Simulation summary

When the neutral Sr self-interstitial in Sr<sub>2</sub>In<sub>2</sub>Al in No. 12 (30-atom cell) is calculated with r2SCAN, the maximum host-atom displacement is 0.595 Å. We ran LDA on an In substitutional on Mg in MgGa in No. 63 (1 in 12) and found that its density of states N(E) averaged over approximately E<sub>F</sub> ± 0.4 eV is 0.289 states/eV per atom. We ran HLE17 on Sc6Al2N in Fm-3m and found that its density of states N(E) averaged over approximately E<sub>F</sub> ± 0.4 eV is 0.899 states/eV per atom. We ran r2SCAN on a neutral Cu vacancy (5-fold site) in Ba2MgCu3As4 in P-4m2 (30-atom cell) and found that its average outward relaxation of the first-neighbor shell around the defect is 0.103 Å and its maximum host-atom displacement is 0.152 Å. When a Li substitutional on Bi (site 2 of 2) in BiTaO<sub>4</sub> (bismuth tantalate) in No. 2 (1 in 4) is calculated with PBEsol, the energy of substitution is 1.68 eV. When a Ge substitutional on Al in CuZn<sub>2</sub>AlS<sub>4</sub> in No. 121 (1 in 5) is calculated with r2SCAN, the unit-cell parameter a is 5.358 Å, the unit-cell parameter c is 10.68 Å, the mean distance between the dopant and its 4 nearest neighbours is 2.418 Å and the volume change per atom is 1.065 %. We ran r2SCAN on an In substitutional on Pb (site 4 of 4) in Pb<sub>7</sub>STe<sub>6</sub> in No. 2 (1 in 14) and found that its unit-cell parameter a is 4.563 Å, its b is 7.883 Å, its unit-cell parameter c is 13.63 Å, its mean distance between the dopant and its 6 nearest neighbours is 3.088 Å and its volume change per atom is -0.694 %. We ran r2SCAN on a neutral V vacancy in VNi in P4/nmm (32-atom cell, Ni-rich) and found that its formation enthalpy is 2.64 eV. When the (001) face of Zr<sub>3</sub>Al<sub>2</sub>O in No. 213 (3.7 Å film) is calculated with LDA (remark: doubtful: it includes the strain energy of another functional's geometry), the surface formation energy is 2.21 J m-2. When Ta<sub>3</sub>MoAsP<sub>3</sub> in No. 38 is calculated with PBEsol, the E<sub>form</sub> is -0.84 eV atom⁻¹. When a neutral Mo-on-W antisite in Ta6WMo in I4/mmm (32-atom cell, from the pure elements) is calculated with r²SCAN+SOC (remark: doubtful: it includes the strain energy of another functional's geometry), the formation enthalpy is -0.26 eV. When TaNbPd12Zn2 in I4/mmm is calculated with HISS, the density of states N(E) averaged over approximately E<sub>F</sub> ± 0.4 eV is 0.194 states/eV per atom and the mixing enthalpy with respect to P4/mmm TaPd<sub>6</sub>Zn and P4/mmm NbPd<sub>6</sub>Zn is -0.050 meV/atom. We ran PBEsol on a neutral Mg-on-Al antisite defect in Ca<sub>3</sub>Mg<sub>2</sub>Al in No. 10 (48-atom cell, from the pure elements) and found that its formation enthalpy is 0.24 eV. We ran r2SCAN on CaTl<sub>2</sub>PbBr<sub>6</sub> in No. 146 and found that its ρ is 5.095 g/cm3, its average nearest-neighbor distance is 2.997 Å, its unit-cell parameter a is 8.024 Å, its unit-cell parameter c is 19.91 Å and its average distance d<sub>avg</sub> from Tl to the 6 nearest atoms is 3.373 Å. When a neutral vacancy on the La sublattice in BaLaTe<sub>2</sub> in No. 194 (32-atom cell) is calculated with HSE06, the density of states N(E) averaged over approximately E<sub>F</sub> ± 0.4 eV is 0.316 states/eV per atom. When the (110) face of Ba<sub>2</sub>SrMg in No. 99 (6.0 Å film) is calculated with r²SCAN+SOC (remark: doubtful: it includes the strain energy of another functional's geometry), the surface formation energy is 0.35 J m-2. When a Ti substitutional on Zr (14-fold site) in MgZr<sub>6</sub>N in No. 2 (1 in 18) is calculated with PBEsol, the energy of substitution is 0.29 eV. When the (001) face of Ag<sub>4</sub>SiO<sub>4</sub> (silver orthosilicate) in No. 86 (9.3 Å film) is calculated with PBEsol, the IP is 6.23 eV. When a (11-20) film of HfAgZn (about 9 Å thick) is calculated with r2SCAN, the density of states N(E) averaged over approximately E<sub>F</sub> ± 0.2 eV is 0.926 states/eV per atom. We ran HSE06 on Ca<sub>2</sub>Pt<sub>4</sub>Al<sub>3</sub>Si in No. 115 and found that its density of states N(E) averaged over approximately E<sub>F</sub> ± 0.4 eV is 0.376 states/eV per atom. We ran SCAN+rVV10 on PdSeICl in P-1 and found that its hole effective mass m<sub>h</sub>* harmonically averaged over directions is 0.889 m_0. We ran r²SCAN+D3(BJ) on ZrSn<sub>3</sub>S<sub>5</sub>Te<sub>3</sub> in No. 156 and found that its unit-cell parameter a is 3.804 Å and its unit-cell parameter c is 25.19 Å. We ran PET-OMat-S (machine-learned potential) on BeZnS<sub>2</sub> in No. 31 and found that its lowest ω<sub>opt</sub>(Γ) (< 0 if imaginary) is 86.10 cm-1. We ran PBEsol+SOC on the (110) surface of Zr in Fm-3m (11.0 Å film) and found that its density of states N(E) averaged over approximately E<sub>F</sub> ± 0.2 eV is 1.529 states/eV per atom. When a W substitutional on Re in K<sub>4</sub>Re<sub>2</sub>OCl<sub>10</sub> in No. 69 (1 in 4) is calculated with HSE06 (remark: not the ground state; doubtful: the cells may be in different spin or electronic states, so their differences needn't come from the stated change), the computed largest energy gap near the Fermi level is 0.871 eV, the computed energy gap between occupied and unoccupied states is 0.361 eV and the largest on-site spin moment is 1.302 μ_B. When Cu substituting for In (site 1 of 2) in monoclinic InVO4 in C2/m (1 in 4) is calculated with r²SCAN+D3(BJ), the energy of substitution is 4.32 eV. When an Au substitutional on Ge in beta-germanium nitride (1 in 18) is calculated with PBEsol, the net spin magnetic moment per cell is 1 μ_B and the largest on-site spin moment is 0.234 μ_B. When a Ge substitutional on In in ScIn<sub>2</sub>Hf<sub>4</sub>N<sub>7</sub> in No. 12 (1 in 4) is calculated with r2SCAN, the energy of substitution is 0.80 eV. We ran LDA on Cd<sub>9</sub>Al<sub>2</sub>Zn<sub>13</sub>O<sub>24</sub> in No. 143 (far pair) and found that its computed energy gap between occupied and unoccupied states is 0.000 eV. We ran MS2 on Sn substituting for P in CaAuP in P63/mmc (1 in 8) (remark: doubtful) and found that its net spin magnetic moment per cell is 0.469 μ_B and its largest on-site spin moment is 0.071 μ_B. When MnPd2Al4 in C2/m is calculated with LAK, the net spin moment is 0.53 μ_B/atom. When a neutral vacancy on the S sublattice (site 2 of 4) in CsVP<sub>2</sub>S<sub>7</sub> in No. 5 (33-atom cell) is calculated with HSE06, the computed largest energy gap near the Fermi level is 2.219 eV, the computed energy gap between occupied and unoccupied states is 2.219 eV, the net spin magnetic moment per cell is 6 μ_B and the largest on-site spin moment is 1.841 μ_B.